| crystal | symmetry | theory | formation energy from the elements [eV atom⁻¹] |
|---|---|---|---|
| PtV3 | No. 123 | PBE | -0.29 |